Simulation summary

## Al(C$_{2}$H$_{5}$)Cl$_{2}$ adspecies on the Al termination of Al$_{3}$Ti(110)
detailed balance with unit sticking on optB88-vdW//rev-vdW-DF2 results
remark: the same calculation in rev-vdW-DF2 missed its lab check on binding energies
desorption rate constant at 200 °C, log10(k/s⁻¹): -1.2
desorption rate constant at 300 °C, log10(k/s⁻¹): 2.0
desorption rate constant at 400 °C, log10(k/s⁻¹): 4.3